Computed values

Compound & System & Method & Remark & log10 of the net rate per site in s⁻¹ at 150 °C, for this reaction in the absence of competing ones & log10 of the net rate per site in s⁻¹ at 250 °C, for this reaction in the absence of competing ones & log10 of the net rate per site in s⁻¹ at 350 °C, for this reaction in the absence of competing ones \\
\hline
bare W(110) slab & reaction [C9H15N2]* + Hf(NMe2)4 → NMe2* + [C9H15N2]Hf(NMe2)3* (Hf(NMe2)4 = tetrakis(dimethylamido)hafnium) at a full inhibitor layer of 1,3-diisopropylimidazol-2-ylidene (bound by IiPr → C9H15N2* + ½ H2; 1.3 per nm²), cell footprint 1.48 nm², gas pressure set to 10 Pa & transition-state theory on optB88-vdW//r2SCAN+rVV10 & not checked against measurements; from a constrained structure, not a true saddle; the final products' energy is unknown; with estimated vibrations & -31.0 & -26.4 & -23.2 \\
a-Al$_2$O$_3$ (7.2 OH/nm²) & reaction Ru(tmm)(CO)3 → Ru(tmm)(CO)2* + CO (Ru(tmm)(CO)3 = tricarbonyl(trimethylenemethane)ruthenium) at a full inhibitor layer of butylphosphonic acid (bound by BuPO3H2 + OH* → PC4H10O3* + H2O; 5.4 per nm²), cell footprint 1.11 nm², gas pressure set to 10 Pa & transition-state theory on rev-vdW-DF2//r2SCAN+rVV10 & not checked against measurements; a structure isn't fully relaxed; a surface atom is drawn up, over an unknown barrier; from a constrained structure, not a true saddle; one patch of a glass that a learned potential made; the final products' energy is unknown; the reference layer relaxed to a lower form; the slab has a lower form; with estimated vibrations & -183.3 & -148.4 & -124.6 \\